First-principles data

rev-vdW-DF2 run on MoW2S6 [Cm], 2D form, 1-layer finished: ionization potential = 5.98 eV
vdW-DF-cx run on Mg2SnSiP4 [I-4], (100) surface, 14.5 Å film finished: ionization potential = 4.99 eV
MS-B86bl run on Cu2Y2O5 [C2/m], (010)-oriented surface, 5.8 Å thick finished: ionization potential = 3.97 eV
SCAN+rVV10 run on Cd3Mg2S3Te2 [R3m], (11-20)-oriented surface, 4.3 Å thick finished: ionization potential = 6.16 eV